[DFT (r2SCAN)] B-Nb₂O₅, Rh_Nb (remark: this charge state isn't settled): Bader charge on Rh for defect charge state q = +4 = 1.96 e
[DFT (r2SCAN)] tetragonal TiPbO₃, Rh_Pb: Bader charge on Rh for defect charge state q = 0 = 0.89 e, Bader charge on Rh for defect charge state q = -1 = 0.59 e